Calculated properties

Task: estimate the MS-B86bl result for the (001) facet of Au3Ag2In2 in P-1 (13.2 Å slab).
Answer: calculated E_g 0.00 eV

Task: estimate the PET-OMAD-S (machine-learned potential) result for In3AlSb2As2 in Amm2.
Answer: G_Hill 23.33 GPa, Young's modulus (Voigt–Reuss–Hill average) 60.59 GPa, maximum zone-centre vibrational frequency of the computational cell 307.2 cm-1, In3AlSb4–In3AlAs4 mixing energy (Amm2 endmembers as reference) 18.86 meV atom⁻¹, Hill-averaged Poisson ratio 0.299 and empirically estimated Vickers hardness 3.522 GPa